DFT results

- hexagonal ordered Ta0.5Nb0.5P [P-6m2], under biaxial strain of +2.25% in the (0001) plane: DFT-PBEsol lattice parameter a 3.363 angstrom, c-axis length 6.534 angstrom, theoretical density 8.715 g/cm³, mean nearest-neighbour (NN) spacing 2.536 angstrom, shortest center-to-vertex distance in the Nb coordination polyhedron 2.536 angstrom, maximum distance from Nb to its first-shell neighbors 2.536 angstrom
- orthorhombic Ta2NbSi6 [C222]: DFT-r2SCAN lattice parameter a 4.786 angstrom, b 8.290 angstrom, c-axis length 6.563 angstrom, theoretical density 7.951 g/cm³, mean nearest-neighbour (NN) spacing 2.568 angstrom, shortest center-to-vertex distance in the Ta coordination polyhedron 2.604 angstrom
- tetragonal ordered Hf0.5Zr0.5N [P4/mmm]: DFT-PBEsol lattice parameter a 3.197 angstrom, c-axis length 4.526 angstrom, theoretical density 10.69 g/cm³, mean nearest-neighbour (NN) spacing 2.260 angstrom
- tetragonal Na2Zn2SiSe [P4mm], under biaxial strain of -3% in the (001) plane: DFT-PBEsol lattice parameter a 4.035 angstrom, c-axis length 7.215 angstrom, theoretical density 4.012 g/cm³, mean nearest-neighbour (NN) spacing 2.650 angstrom, shortest center-to-vertex distance in the Se coordination polyhedron 2.757 angstrom, maximum distance from Se to its first-shell neighbors 2.967 angstrom
- rhombohedral TiCrCSi [R3m]: DFT-PBEsol lattice parameter a 2.926 angstrom, c-axis length 18.74 angstrom, theoretical density 5.017 g/cm³, mean nearest-neighbour (NN) spacing 2.133 angstrom
- orthorhombic La3CoNi2 [Pnma]: DFT-PBE lattice parameter a 22.26 angstrom, b 4.085 angstrom, c-axis length 5.936 angstrom
- CuAu-ordered Ga0.5In0.5Sb, at a pressure of 1.5 GPa: DFT-r2SCAN lattice parameter a 4.437 angstrom, c-axis length 6.312 angstrom, theoretical density 5.721 g/cm³, mean nearest-neighbour (NN) spacing 2.692 angstrom, mean Sb-site bond distance (CN = 4) 2.724 angstrom
- PtNiGe [Pm], +2% uniaxial strain along [001]: DFT-PBEsol lattice parameter a 6.308 angstrom, b 3.411 angstrom, c-axis length 6.509 angstrom, theoretical density 13.28 g/cm³, mean nearest-neighbour (NN) spacing 2.386 angstrom, shortest center-to-vertex distance in the Pt coordination polyhedron 2.422 angstrom
- monoclinic ZrPt3Si4 [Pm], under biaxial strain of -3% in the (001) plane: DFT-PBEsol lattice parameter a 5.517 angstrom, b 3.515 angstrom, c-axis length 6.428 angstrom, theoretical density 10.51 g/cm³, mean nearest-neighbour (NN) spacing 2.467 angstrom, shortest center-to-vertex distance in the Pt coordination polyhedron 2.411 angstrom
- tetragonal CoNiSi4 [P4/nmm]: DFT-PBE lattice parameter a 3.798 angstrom, c-axis length 10.83 angstrom, theoretical density 4.889 g/cm³, mean nearest-neighbour (NN) spacing 2.313 angstrom
- monoclinic Co4NiSi10 [C2/m], uniaxial strain ε = -2.4% along [010]: DFT-PBE lattice parameter a 12.64 angstrom, b 3.706 angstrom, c-axis length 9.356 angstrom, theoretical density 4.979 g/cm³, mean nearest-neighbour (NN) spacing 2.306 angstrom, shortest center-to-vertex distance in the Ni coordination polyhedron 2.329 angstrom
- orthorhombic ordered Hf0.5Zr0.5O2 [Pmmn]: DFT-PBEsol lattice parameter a 3.569 angstrom, b 3.569 angstrom, c-axis length 10.31 angstrom, theoretical density 8.440 g/cm³, mean nearest-neighbour (NN) spacing 2.067 angstrom
- hexagonal HfPt6Si6 [P6/mmm]: DFT-PBEsol lattice parameter a 5.458 angstrom, c-axis length 7.720 angstrom, theoretical density 12.65 g/cm³, mean nearest-neighbour (NN) spacing 2.492 angstrom, shortest center-to-vertex distance in the Hf coordination polyhedron 2.649 angstrom, maximum distance from Hf to its first-shell neighbors 2.649 angstrom
- trigonal ordered GaP0.5Sb0.5 [P3m1]: DFT-PBE lattice parameter a 4.131 angstrom, c-axis length 6.836 angstrom, theoretical density 4.802 g/cm³, mean nearest-neighbour (NN) spacing 2.470 angstrom, shortest center-to-vertex distance in the P coordination polyhedron 2.394 angstrom, maximum distance from P to its first-shell neighbors 2.490 angstrom
- tetragonal MnFeCo [I4mm]: DFT-PBE (remark: doubtful) lattice parameter a 2.464 angstrom, c-axis length 10.67 angstrom, theoretical density 8.698 g/cm³, mean nearest-neighbour (NN) spacing 2.462 angstrom, shortest center-to-vertex distance in the Fe coordination polyhedron 2.464 angstrom, maximum distance from Fe to its first-shell neighbors 2.506 angstrom
- trigonal Na2Mn2Sb2O7 [P-3m1]: PBE+U lattice parameter a 5.964 angstrom, c-axis length 7.879 angstrom
- TaVS5 [I4mm], at 4 GPa: DFT-PBEsol lattice parameter a 6.252 angstrom, c-axis length 10.30 angstrom, theoretical density 3.233 g/cm³, mean nearest-neighbour (NN) spacing 2.169 angstrom, shortest center-to-vertex distance in the S coordination polyhedron 2.100 angstrom, maximum distance from S to its first-shell neighbors 2.307 angstrom
- trigonal WCrRu2N4 [P3m1]: DFT-PBEsol (remark: not the ground state) lattice parameter a 2.850 angstrom, c-axis length 10.96 angstrom, theoretical density 10.64 g/cm³, mean nearest-neighbour (NN) spacing 2.034 angstrom
- InGaSe2 [I222], +1.2% biaxial strain in the (001) plane: DFT-r2SCAN lattice parameter a 6.637 angstrom, b 8.036 angstrom, c-axis length 7.950 angstrom, theoretical density 5.365 g/cm³, mean nearest-neighbour (NN) spacing 2.683 angstrom, shortest center-to-vertex distance in the Ga coordination polyhedron 2.442 angstrom
- Sc3InN4 [C2/m], at 3 GPa: DFT-PBE lattice parameter a 10.62 angstrom, b 3.223 angstrom, c-axis length 5.563 angstrom, theoretical density 5.409 g/cm³, mean nearest-neighbour (NN) spacing 2.233 angstrom, shortest center-to-vertex distance in the Sc coordination polyhedron 2.211 angstrom
- HfTaTi2Si4 [Pmmm], at 6 GPa: DFT-PBEsol lattice parameter a 3.580 angstrom, b 4.333 angstrom, c-axis length 7.543 angstrom, theoretical density 8.056 g/cm³, mean nearest-neighbour (NN) spacing 2.587 angstrom, shortest center-to-vertex distance in the Ta coordination polyhedron 2.601 angstrom
- beta-quartz SiO2: DFT-r2SCAN lattice parameter a 5.062 angstrom, c-axis length 5.545 angstrom, theoretical density 2.433 g/cm³, mean nearest-neighbour (NN) spacing 1.609 angstrom, shortest center-to-vertex distance in the Si coordination polyhedron 1.609 angstrom, maximum distance from Si to its first-shell neighbors 1.609 angstrom; vs observed: a = 5.01, c = 5.47 Å (β-quartz), density 2.53 g/cm³ (β-quartz)
- rhombohedral NiFe [R-3m]: DFT-PBEsol lattice parameter a 2.477 angstrom, c-axis length 12.24 angstrom, theoretical density 8.771 g/cm³, mean nearest-neighbour (NN) spacing 2.477 angstrom, d_min(Ni–any atom) 2.477 angstrom; vs observed: NiFe (tetrataenite, P4/mmm): density 8.275 g/cm³ (calculated from cell)
- trigonal LuF3 [P-3c1], uniaxial strain ε = +3.6% along [0001]: DFT-PBEsol lattice parameter a 6.495 angstrom, c-axis length 6.999 angstrom, theoretical density 9.040 g/cm³, mean nearest-neighbour (NN) spacing 2.212 angstrom, shortest center-to-vertex distance in the Lu coordination polyhedron 2.176 angstrom, maximum distance from Lu to its first-shell neighbors 2.374 angstrom; vs observed: unstrained LuF3 (orthorhombic, Pnma): density 8.3 g/cm³ (298 K)
- WMoO6 [P4/n], +0.5% biaxial strain in the (001) plane: DFT-PBE lattice parameter a 5.305 angstrom, c-axis length 8.137 angstrom, theoretical density 5.450 g/cm³, mean nearest-neighbour (NN) spacing 1.822 angstrom, shortest center-to-vertex distance in the W coordination polyhedron 1.749 angstrom, maximum distance from W to its first-shell neighbors 1.916 angstrom
- hexagonal NiAgAl6 [P-6m2]: DFT-PBE lattice parameter a 4.347 angstrom, c-axis length 8.108 angstrom, theoretical density 4.110 g/cm³, mean nearest-neighbour (NN) spacing 2.544 angstrom
- monoclinic TiMoNb3Ru5 [Pm], uniaxial strain ε = +3% along [100]: DFT-PBE lattice parameter a 7.113 angstrom, b 3.024 angstrom, c-axis length 7.325 angstrom, theoretical density 9.839 g/cm³, mean nearest-neighbour (NN) spacing 2.637 angstrom, shortest center-to-vertex distance in the Mo coordination polyhedron 2.556 angstrom
- spinel Ni2GeO4: DFT-r2SCAN lattice parameter a 8.227 angstrom, theoretical density 6.061 g/cm³, mean nearest-neighbour (NN) spacing 1.862 angstrom, shortest center-to-vertex distance in the Ge coordination polyhedron 1.786 angstrom, maximum distance from Ge to its first-shell neighbors 1.786 angstrom; vs observed: a = 8.221 Å (spinel)
- tetragonal NaNbO3 [P4/mbm]: DFT-PBEsol lattice parameter a 5.477 angstrom, c-axis length 3.953 angstrom, theoretical density 4.590 g/cm³, mean nearest-neighbour (NN) spacing 2.082 angstrom, shortest center-to-vertex distance in the Nb coordination polyhedron 1.977 angstrom, maximum distance from Nb to its first-shell neighbors 1.977 angstrom; vs observed: a = 5.564, c = 3.943 Å (phase II, tetragonal, 873 K); NaNbO3 (orthorhombic, Pbcm): density 4.55 g/cm³
- MnFe [Pm-3m]: DFT-PBEsol lattice parameter a 2.772 angstrom, theoretical density 8.636 g/cm³, mean nearest-neighbour (NN) spacing 2.401 angstrom
- monoclinic ordered Ga1.5Al0.5O3 [Cm], under biaxial strain of -1.6% in the (001) plane: DFT-PBEsol lattice parameter a 12.00 angstrom, b 2.976 angstrom, c-axis length 5.827 angstrom, theoretical density 5.450 g/cm³, mean nearest-neighbour (NN) spacing 1.829 angstrom, shortest center-to-vertex distance in the Ga coordination polyhedron 1.817 angstrom
- rhombohedral LiBiTi2O6 [R3]: DFT-r2SCAN lattice parameter a 5.383 angstrom, c-axis length 13.68 angstrom, theoretical density 5.914 g/cm³, mean nearest-neighbour (NN) spacing 1.931 angstrom, maximum distance from Bi to its first-shell neighbors 2.405 angstrom